According to HSE06 ΔSCF on r2SCAN+rVV10 geometries, a Cl atom (in Cl3Zr; bonded to Zr; one of 3 alike) of reacted ZrCl4 (split into Cl3Zr (on O) and Cl (with no bond to the surface)) on Si(111) surface with each topmost Si atom capped by one OH (coverage 0.87 per nm²) (remark: its lab check passed, but had no case like this; an idealized termination; other products may be lower) has an EB(Cl 2p3/2) (adsorbate-free surface E_vac = 0, calibrated to one experimental line) of 203.15 eV.
According to RPBE, diffusive transport of tungsten along the Σ3[1-10](111) symmetric tilt GB in rhodium (fcc) (remark: the same calculation in r2SCAN missed its lab check) has an Em(W_Rh–V_Rh) along [1-10] of 2.09 eV and an Em(W_Rh–V_Rh) along [11-2] of 2.09 eV.
According to LDA, Tm:ZrO2 in the antipolar Pbca phase, 12.5 cation% Tm, with compensating V_O on 3.12% of O sites (stress-free, one quasi-random Zr28Tm4O62 cell) (remark: not checked against measurements; 4f levels left out) has a theoretical VBM–CBM gap (counting any defect levels) of 3.7 eV.
According to r2SCAN with semicore states, a Zn atom (bonded to 4 O at 1.92 to 2.05 Å) in amorphous In-Ga-Zn oxide (In:Ga:Zn = 2:1:3) (defect-free, quenched sample 6) (remark: such values missed their lab check; a learned potential made the glass) has a ⁶⁷Zn NQCC (C_Q) of 14.9 MHz.
At the ωB97M-V/SMD//B3LYP-D4 level, the third intermediate in the aqueous cleavage of the Si-N bond of Si(OSiH3)3-NHSiH3 (a cluster model of silicon oxynitride) by water (helped by NH3) (3 further explicit waters, etchant at 1 mol/L, associative path; at this point: adduct) shows a Si(central)–N(leaving) Wiberg index of 0.39, a charge of the central Si in Knizia's intrinsic atomic orbital scheme of 1.83 e and a leaving N atom charge (IAO) of -0.94 e.
According to rev-vdW-DF2, the band of the O-H stretch of OH bonded to Hf and Si (one mode per cell) at the reacting site after the step O-H* + Hf(NEt2)4 → O-Hf(NEt2)3* + HNEt2 on alpha-cristobalite SiO2 (101) surface carrying 4.9 × 10¹⁴ single silanols/cm² (1.6 nm² cell) (remark: such values missed their lab check in r2SCAN+rVV10; the product may have lower forms) has a wave number (harmonic) of 3566 cm^-1.
According to r2SCAN ΔSCF on r2SCAN+rVV10 geometries, a C atom (bonded to 3 H and Si; one of 3 alike) of intact adsorbed SiMe3Cl on bare zinc-blende ZnS(110) (coverage 0.82 per nm²) (remark: not checked against measurements) has a C 1s binding energy minus that of C bonded to 3 H and one Si in Si(CH3)3Cl gas of -0.04 eV, a C 1s ΔEi, initial-state part, relative to C bonded to 3 H and Si in gaseous TMCS of 0.95 eV and a relaxation contribution to the C 1s BE shift relative to C bonded to 3 H and Si in the free SiMe3Cl molecule of -0.99 eV.
At the r2SCAN+rVV10//rev-vdW-DF2 level, the sublimation 1/2 Ti2(C11H17)2F6(s) → TiC11F3H17(g) (C11H17 has SMILES CCc1c(C)c(C)[c-](C)c1C) (molecular crystal, space group P21/c, 8 formula units per primitive cell) (remark: the same calculation in rev-vdW-DF2 missed its lab check on differences between like compounds) shows an energy of sublimation in the static-lattice approximation of 125.1 kJ mol⁻¹ and a Δ_subH at 298 K (approximated by static Δ_subE − 2RT) of 120.1 kJ mol⁻¹.
At the HSE06 on r2SCAN geometries level, an In atom (bonded to 4 O; to 5 O without the defect; 3.27 Å from the defect) at an O vacancy holding two H (charge +2; as one H on metal and a hydroxyl; the missing O was bonded to 2 In and 1 Ga; nearest metals In at 2.0 Å, In at 2.1 Å, Ga at 2.8 Å, Ga at 3.0 Å and Ga at 3.4 Å) in a-InGaZnO (In:Ga:Zn = 3:2:1) (remark: such values missed their lab check, which had only other elements; a learned potential made the glass) shows a ¹¹⁵In nuclear quadrupole coupling constant (C_Q) of -318 MHz.
According to RPBE//rev-vdW-DF2, decomposition of adsorbed Hf(NH2)I4 to adsorbed HfI4 and adsorbed NH2 on Hf/N-terminated HfN(100) has an ETS − EIS, with the adsorbed reactant as initial state of 1.06 eV.
At the r²SCAN level, a metal with a share of the trapped electrons at interstitial H (charge -1; with two electrons trapped on metals) in amorphous In-Ga mixed oxide with a molar In-to-Ga ratio of 2:1 (remark: such values missed their lab check; a learned potential made the glass; most sites may ionize in a larger cell; some sites aren't minima in HSE06; most sites include a lasting rearrangement of the glass; most sites are probably less stable than at charge +1) shows a site-averaged magnitude of the ⁷¹Ga NMR quadrupolar coupling C_Q (10 such Ga sites) of 17.4 MHz, a smallest magnitude of the ⁷¹Ga quadrupole coupling constant C_Q over 10 sites where the metal is Ga of 5.5 MHz, a greatest absolute value of e²qQ/h (C_Q) for ⁷¹Ga among 10 such sites occupied by gallium of 33.0 MHz and a 1σ spread in the absolute ⁷¹Ga quadrupole coupling constant C_Q across 10 sites where the atom is Ga of 8.7 MHz.
At the r2SCAN+SOC level, ScPtGa in Pnma (remark: not checked against measurements) shows an a-axis ρ₀λ figure of merit in the constant-mean-free-path approximation of 10.0 ×10⁻¹⁶ Ω m², a product of bulk resistivity and electron mean free path for current along b, with constant mean free path of 14.6 ×10⁻¹⁶ Ω m², a product of bulk resistivity and electron mean free path for current along c, with constant mean free path of 27.3 ×10⁻¹⁶ Ω m² and a (ρ₀λ)_avg, average over transport directions, constant mean free path of 14.7 ×10⁻¹⁶ Ω m².